Computed values

With r²SCAN+rVV10, we obtain for Rb2CuTaSe4 (space group Fddd) a magnetic moment per atom of 0.00 μB/atom.

With DFT (r2SCAN), we obtain for Cd1 Pb2 Sr3 (space group P3̄m1) a magnetic moment per atom of 0.00 μB/atom.

With DFT (r2SCAN), we obtain for Cr2 Cu2 O5 S2 Sr3 (space group I4/mmm) a magnetic moment per atom of 0.00 μB/atom.

With DFT (r2SCAN), we obtain for Mg1 Pb1 Pd9 Tl1 (space group I4mm) a G of 37 GPa and an E-modulus of 103 GPa.

Calculations on ordered Sr₀.₂₅Ca₀.₇₅S (space group R3̄m) with HSEsol yield an E_form of -2.37 eV/atom.

Calculations on Br2 Sr2 Te1 (space group P3̄m1) with DFT (r2SCAN) yield a magnetic moment per atom of 0.00 μB/atom.

As measured, B2O3 (amorphous) has a Young's modulus of 17.4 GPa (293 K). As measured, B2O3 (amorphous, glass) has a shear modulus of 6.55 GPa (298 K). With r²SCAN+rVV10, we obtain for B2O3 (space group R-3c) a G of 39.8 GPa and an E-modulus of 97.1 GPa.

Calculations on Ni12 Sr1 (space group I4/mmm) (double counting: fixed, kelvin: 600) with PBEsol+DMFT at 600 K with a fixed double counting yield a spectral weight on magnetic ions normalised to the total at the poorer edge of the DMFT energy gap, assigned 0 if there is no gap or a broad band sets it of 0.0 %.

With DFT (r2SCAN), we obtain for Fe1 Li2 N2 (space group Ibam) a D_calc of 3.21 g/cm3, a decomposition energy ΔEd (compound minus competing phases) of 38 meV per atom, an atomization energy per atom of 3.91 eV/atom and a D(EF) of 0.05 per eV per atom.

With DFT (PBE), we obtain for Hf1 O6 Ta3 (space group R3̄) a magnetic moment per atom of 0.00 μB/atom.

With DFT (PBE), we obtain for TiCo2Be (space group Fm-3m) an E_form of -0.43 eV/atom.

With DFT (r2SCAN), we obtain for Cs2 Li4 Te3 (space group I4/mmm) a D_calc of 4.00 g/cm3, a decomposition energy ΔEd (compound minus competing phases) of 16 meV per atom and an atomization energy per atom of 2.83 eV/atom.

Calculations on TlFeCl3F (space group Amm2) with r²SCAN+U+rVV10 yield a volume per atom of 24.2 Å^3/atom.

With hybrid DFT (HSE06), we obtain for Cs2PdBr2Cl3 (space group I4/mmm) a magnetic moment per atom of 0.00 μB/atom.

With DFT (r2SCAN), we obtain for hexagonal Laves phase YbOs₂ a D_calc of 17.56 g/cm3, a decomposition energy ΔEd (compound minus competing phases) of -172 meV per atom, an atomization energy per atom of 6.31 eV/atom and a D(EF) of 1.50 per eV per atom.

Calculations on rhombohedral perovskite KNbO₃ with hybrid DFT (HSE06) yield a computed bandgap of 3.68 eV.

Calculations on Ti2TlC (space group P63/mmc) with r²SCAN+rVV10 yield an E_form of -0.71 eV/atom.

Calculations on CdCoS2 (space group P3m1) with DFT (r2SCAN) yield a magnetic moment per atom of 0.00 μB/atom.

Calculations on ordered Ba₀.₅Sr₀.₅Cu₂O₂ (space group I4̄m2) with DFT (r2SCAN) yield a magnetic moment per atom of 0.00 μB/atom.

Experiment gives BiSBr (Pnma) an optical gap of 1.96 eV (optical absorption). Calculations on demicheleite-(Br) (BiSBr) with hybrid DFT (HSE06) yield a computed bandgap of 2.63 eV.

With DFT (r2SCAN), we obtain for Ba1 S3 V1 (space group P2₁/c) an E_form of -1.54 eV/atom.

With DFT (PBE), we obtain for Ir1 Pt1 Si1 (space group F4̄3m) a volume per atom of 15.2 Å^3/atom.

Calculations on Co2Si-type Ni₂Ge (treated as non-magnetic) with DFT (r2SCAN) yield a bulk modulus K of 185 GPa.

Calculations on Br1 Co1 Cs2 F3 (space group P3̄m1) with DFT (r2SCAN) yield an E_form of -2.30 eV/atom.